{"compound": "intermetallic V3Cr5", "space_group": "Im-3m, cubic", "method": "mBEEF", "density of states within about 0.4 eV of the Fermi level [states/eV per atom]": 0.765}
{"compound": "intermetallic Ag4Al3", "space_group": "I4/mmm, tetragonal", "system": "(101) surface, 8.5 Å film", "method": "r2SCAN", "density of states within about 0.2 eV of the Fermi level [states/eV per atom]": 0.331}
{"compound": "intermetallic Ca2IrRh3", "space_group": "R-3m, rhombohedral", "method": "MS-B86bl", "density of states within about 0.4 eV of the Fermi level [states/eV per atom]": 0.985}
{"compound": "intermetallic Fe2Rh3Cu", "space_group": "P-3m1, trigonal", "system": "(10-10) surface, 7.2 Å film", "method": "HSE06", "calculated band gap [eV]": 0.00}
{"compound": "InGa4AlP6 (indium gallium aluminum phosphide)", "space_group": "Pmm2, orthorhombic", "system": "Si-on-Ga substitution (SiGa) (site 2 of 4), 1 in 8", "method": "AM05", "remark": "doubtful: it includes the strain energy of another functional's geometry", "substitution energy [eV]": 1.29}
{"compound": "SrPdAgSi2", "space_group": "I-4m2", "system": "(100) surface, 4.3 Å film", "method": "r2SCAN", "surface energy [J/m²]": 0.97}
{"compound": "ordered Ga0.6Al0.4P0.6Sb0.4", "space_group": "R3m, rhombohedral", "method": "M11-L", "density of states within about 0.4 eV of the Fermi level [states/eV per atom]": 0.030}
{"compound": "intermetallic MgTiZn2", "system": "slab model of the (110) surface, about 9 Å thick", "method": "SCAN+rVV10", "work function [eV]": 4.53}
{"compound": "Li3UO4 (lithium uranium oxide)", "space_group": "I4/mmm, tetragonal", "method": "HSE06", "remark": "doubtful: it includes the strain energy of another functional's geometry", "energy of formation [eV per atom]": -2.84}
{"compound": "intermetallic TaZn2", "space_group": "P6_3/mmc, hexagonal", "system": "In-on-Zn substitution (InZn) (6-fold site), 1 in 24", "method": "PBEsol", "density of states within about 0.4 eV of the Fermi level [states/eV per atom]": 0.516}
{"compound": "CaRhSb2 (calcium rhodium antimonide)", "space_group": "P4/nmm, tetragonal", "system": "(100) surface, 4.3 Å film", "method": "HSE06", "calculated band gap [eV]": 0.00}
{"compound": "K2NbCl2Br4", "space_group": "C2/m", "method": "PBEsol", "energy of formation [eV per atom]": -1.49}
{"compound": "Rb2OsO4 (rubidium osmium oxide)", "space_group": "I-42m, tetragonal", "system": "(101) surface, 5.1 Å film", "method": "PBEsol", "surface energy [J/m²]": 0.12}
{"compound": "Ga4N3P", "space_group": "R3m, rhombohedral", "method": "r2SCAN", "volume [Å³ per atom]": 13.3}
{"compound": "MoNi7", "space_group": "Fm-3m", "system": "neutral Mo vacancy, 32-atom cell", "method": "PBEsol+DMFT", "largest lasting moment of a d shell in the paramagnet [μB]": 0.349, "largest instantaneous moment of a d shell [μB]": 1.802}
{"compound": "Zr2HfCN2", "space_group": "I4/mmm, tetragonal", "system": "O-on-C substitution (OC), 1 in 5", "method": "LAK", "remark": "doubtful: it includes the strain energy of another functional's geometry", "substitution energy [eV]": -2.87}
{"compound": "MgSr2PoO6", "space_group": "C2/m, monoclinic", "system": "Br-on-Po substitution (BrPo), 1 in 4", "method": "r2SCAN", "calculated widest gap near the Fermi level [eV]": 1.778, "calculated gap between filled and empty levels [eV]": 0.180}
{"compound": "MgPb2SnSe4", "space_group": "Cmmm", "method": "PBEsol", "volume [Å³ per atom]": 26.1}
{"compound": "Pb2CdS3 (lead cadmium sulfide)", "space_group": "Immm, orthorhombic", "system": "(001) surface, 6.1 Å film", "method": "PBEsol", "work function [eV]": 4.33}
{"compound": "intermetallic MgGa2", "space_group": "I4/mmm, tetragonal", "system": "(110) surface, 10.7 Å film", "method": "PBEsol", "surface energy [J/m²]": 0.65}
{"compound": "In5AlAs6 (indium aluminum arsenide)", "space_group": "R3, rhombohedral", "system": "neutral interstitial Cu atom (Cu_i), 24-atom cell, from the pure elements", "method": "r²SCAN+rVV10", "remark": "doubtful", "defect formation energy [eV]": 1.85}
{"compound": "TaMoN (tantalum molybdenum nitride)", "space_group": "P4/nmm, tetragonal", "system": "In-on-Mo substitution (InMo), 1 in 8", "method": "r2SCAN", "density of states within about 0.4 eV of the Fermi level [states/eV per atom]": 0.314}
{"compound": "aluminum antimonide", "system": "Fe-on-Al substitution (FeAl), 1 in 27", "method": "TM", "net spin moment of the cell [μB]": 5.005, "largest spin moment on one atom [μB]": 3.412}
{"compound": "ZrSnS2Te2", "space_group": "Cm", "system": "neutral Sn interstitial, 24-atom cell", "method": "LDA", "calculated gap between filled and empty levels [eV]": 0.000}
{"compound": "intermetallic TiRhCu", "space_group": "I4mm, tetragonal", "method": "PET-OMat-S (machine-learned potential)", "remark": "without LO-TO splitting", "top optical phonon [cm⁻¹]": 237}
{"compound": "rhombohedral nickel carbide", "system": "Al-on-Ni substitution (AlNi), 4.17% Al", "method": "LDA", "density of states within about 0.4 eV of the Fermi level [states/eV per atom]": 0.571}
{"compound": "intermetallic WAl12", "space_group": "Im-3, cubic", "system": "Si-on-W substitution (SiW), 1 in 4", "method": "rev-vdW-DF2", "remark": "doubtful: it includes the strain energy of another functional's geometry", "substitution energy [eV]": 2.19}
{"compound": "BaO3 (barium oxide)", "space_group": "Aea2, orthorhombic", "system": "(010) surface, 14.3 Å film", "method": "r2SCAN", "electron affinity [eV]": 1.66}
{"compound": "SmTiGe", "space_group": "I4/mmm", "system": "(100) surface, 4.0 Å film", "method": "r2SCAN", "remark": "doubtful: the cell isn't fully relaxed", "net moment [μB per atom]": 2.42}
{"compound": "MgGe2I6", "space_group": "C2/m, monoclinic", "system": "free-standing 2D crystal, 1 layer", "method": "rVV10", "calculated smallest direct gap [eV]": 2.461}
{"compound": "intermetallic RhAl2", "space_group": "P-62m, hexagonal", "method": "r2SCAN", "lattice constant a [Å]": 7.110, "lattice constant c [Å]": 2.931}
{"compound": "Y3CuZn2", "space_group": "P4/mmm", "system": "(101) surface, 9.9 Å film", "method": "HISS", "density of states within about 0.2 eV of the Fermi level [states/eV per atom]": 0.639}